{"formula": "gaseous SnMe3(OH)", "case": "name: hydroxotrimethyltin", "xc": "ωB97M-V//ωB97X-D3(BJ)", "proportion of C 2p character in the vertically ionised molecular orbital [%]": 50, "proportion of O 2p character in the vertically ionised molecular orbital [%]": 33, "proportion of Sn 5p character in the vertically ionised molecular orbital [%]": 7, "RMS radius of the orbital vacated by vertical ionization [Å]": 2.1}
{"formula": "bare amorphous InGaZnO4", "case": "C atom (in C2H5Zn; bonded to 2 H, C and Zn) of reacted ZnEt2 (split into C2H5Zn (on O) and C2H5 (on In)), coverage 0.86 per nm²", "xc": "HSE06 ΔSCF on r²SCAN+rVV10 geometries", "remark": "its lab check passed, but had no case like this; one small patch, and a learned potential made the glass; other products may be lower", "C 1s XPS binding energy referred to the vacuum level of the surface before adsorption and calibrated to a single measured peak [eV]": 288.83}
{"formula": "Ni–Sr pair (neutral atoms, isolated)", "case": "lowest electronic state found, positive if the Sr end is positive", "xc": "scalar-relativistic r²SCAN", "electric dipole moment μ(r = 0.25 Å) [D]": 7.61, "electric dipole moment μ(r = 0.3 Å) [D]": 4.70, "electric dipole moment μ(r = 0.35 Å) [D]": 4.57, "electric dipole moment μ(r = 0.4 Å) [D]": 3.86, "electric dipole moment μ(r = 0.45 Å) [D]": 2.34, "electric dipole moment μ(r = 0.5 Å) [D]": 1.68}
{"formula": "monocation [Cu(C4H5O6)(H2O)5]⁺ in water solution", "case": "octahedral, doublet, ligand bound by 1 carboxyl O, protonated at alcohol O ×2 and carboxyl O; ligand, in any protonation state: L-tartrate", "xc": "B3LYP-D4/C-PCM with 12 explicit outer waters", "mean Cu–O_carboxyl distance [Å]": 1.962, "mean Cu–O(H2O) bond length [Å]": 2.183, "number of H-bonds donated to outer-shell waters": 9, "number of H-bonds accepted from outer-shell waters": 5}
{"formula": "amorphous In-Zn oxide (In:Zn = 1:1)", "case": "O atom (neighbours Zn at 1.93 Å (which has 4 O), Zn at 1.97 Å (4 O), In at 2.09 Å (5 O); 2.53 Å from the defect) at interstitial H (charge 0; as H on metal; nearest metals Zn at 1.7 Å, In at 2.2 Å, Zn at 2.3 Å, In at 2.6 Å and Zn at 2.9 Å)", "xc": "HSE06 on r²SCAN geometries", "remark": "a learned potential made the glass; the structure isn't a minimum in HSE06; this form is never the stable one in HSE06", "contact hyperfine parameter for O-17 [MHz]": -14.2, "¹⁷O hyperfine principal value (smallest in magnitude) [MHz]": 4.8, "oxygen-17 principal hyperfine parameter A of intermediate magnitude [MHz]": 5.2, "oxygen-17 principal hyperfine parameter A of largest magnitude [MHz]": -52.6}
{"formula": "Ti(CH3)2(a) → Ti(CH2)(CH3)(a) + H(a) on the Al-terminated (110) face of Al3Ti", "xc": "optB88-vdW//rev-vdW-DF2", "remark": "this method puts whole depositions too far uphill", "reaction energy for separately adsorbed reactants and products [eV]": 0.28}
{"formula": "4H-SiC(0001), with one H on each top Si atom", "case": "reaction Si-H* + Ru(EtCp)2 → Si-Ru(EtCp)* + EtCpH (Ru(EtCp)2 = bis(ethylcyclopentadienyl)ruthenium), 0.98 nm² cell", "xc": "HSE06-D3(BJ)//r²SCAN+rVV10", "remark": "r2SCAN+rVV10 missed its lab check on barriers; a lower path may exist; crowded by its periodic images; on the hexagonally stacked one of this polytype's two terraces; the saddle covers only part of the step; the saddle may be that of another motion", "activation barrier relative to the adsorbed state [eV]": 3.53}
{"formula": "the gas-phase dissociation Al(vinyl)Cl⁺ → Al(vinyl)⁺ + Cl", "xc": "ωB97M-V//ωB97X-D3(BJ)", "remark": "not checked against measurements", "reaction energy for dissociation at 0 K [eV]": 4.41}
{"formula": "α-aluminum(III) oxide", "case": "carbon incorporated on the aluminum sublattice, charge -1, C3 symmetry, local vibrational mode: the only one found about its light atoms", "xc": "r²SCAN", "remark": "its lab check passed, but had no case like this; further local modes may be missing", "¹²C→¹³C isotope shift of the harmonic frequency for the defect's C atom [cm⁻¹]": -28.1}
{"formula": "gaseous ZnMe2(NCMe)⁺", "case": "doublet, cation of: (acetonitrile)dimethylzinc", "xc": "ωB97X-D3(BJ)", "minimum Zn–C distance between central atom and ligand [Å]": 1.952, "maximum Zn–C distance (central atom to ligand) [Å]": 2.225, "Zn–N separation [Å]": 1.981, "carbon–zinc–carbon angle [deg]": 105, "smallest angle subtended at zinc by its carbon and nitrogen neighbours [deg]": 105, "widest angle at zinc between Zn–C and Zn–N bonds [deg]": 150}
{"formula": "α-quartz silicon(IV) oxide", "case": "phosphorus-hydrogen pair (P_Si–H_i), charge -1, spin 1/2, about C1 symmetry, nucleus: O with 2 Si at 1.61 Å, 3.78 Å from the atom with the most spin", "xc": "DD-PBE0 on HSE06 geometries", "remark": "this charge is never the stable one", "isotropic hyperfine parameter a for ¹⁷O [MHz]": -5.00, "¹⁷O axial hyperfine parameter b with A∥ = a + 2b [MHz]": -0.63, "¹⁷O quadrupole coupling constant [MHz]": -5.56, "atomic spin population (Voronoi partitioning) [electrons]": 0.014}
{"formula": "clean Ru(0001) surface", "case": "reaction Ru(C6H6)(chd) → C12H13Ru* + H* (by C-H scission; Ru(C6H6)(chd) = (benzene)(1,3-cyclohexadiene)ruthenium) at a full inhibitor layer of (dimethylamino)trimethylsilane (bound by SiMe3(NMe2) → SiC5H14N* + ½ H2; 1.9 per nm²), less one molecule per cell,, 1.57 nm² cell", "xc": "r²SCAN+rVV10", "transition-state C–H distance (reacting atoms) [Å]": 1.42, "transition-state H–Ru distance (reacting atoms) [Å]": 1.73, "transition-state C–Ru distance (reacting atoms) [Å]": 2.14}
{"formula": "perovskite-type LaAlO3", "case": "(001) film at -3% biaxial strain, space group I4/mcm, pseudocubic axes a ≤ b", "xc": "GGA-PBEsol", "remark": "the same calculation in r2SCAN+rVV10 missed its lab check; r2SCAN+rVV10 missed a lab check of how strain shifts anatase's soft mode", "ω_soft (E ∥ a) [cm⁻¹]": 199, "soft-mode frequency along the b axis [cm⁻¹]": 199, "frequency of the soft mode polarized along c [cm⁻¹]": 193, "soft-mode fraction of the ionic dielectric tensor component ε_ion,aa": 0.74, "soft-mode fraction of the ionic dielectric tensor component ε_ion,bb": 0.74, "ratio of the soft-mode dielectric strength to the ionic permittivity along c": 0.76}
{"formula": "the gas-phase dissociative electron attachment e⁻ + CoCl(CO)2 → Co(CO)2⁻ + Cl", "xc": "CCSD(T)//ωB97X-D3(BJ)", "remark": "not checked against measurements; a ground state's spin is unsure", "reaction threshold energy from thermochemistry at 0 K [eV]": 3.04}
{"formula": "slab model of the orthorhombic Pca21 ZrO2 (101) surface (free-standing, 8 cation layers)", "case": "polar axis c, at -1.5% biaxial strain, with 1 × (OH⁻ added on the positive face and H⁺ added on the negative face) per 36 Å² cell", "xc": "PBEsol on r²SCAN+rVV10 geometries", "remark": "not checked against measurements; sensitive to the arrangement of H", "E_vac at the face with positive polarisation charge referenced to E_vac at the face with negative polarisation charge [eV]": -0.05}
{"formula": "Ru4 cluster adsorbed on the bare TiN(111) surface with Ti termination", "case": "lowest form found, unreacted with the surface", "xc": "r²SCAN+rVV10", "remark": "this method missed its lab check; a larger cell may hold a lower, longer shape; the slab's magnetism may be an artefact", "formation energy per atom with respect to bulk metal [eV]": 0.28, "E_bind per atom, free-atom reference (positive = stable) [eV]": 6.39, "fragmentation energy, N → 2 + 2 atoms, both fragments adsorbed [eV]": 0.21}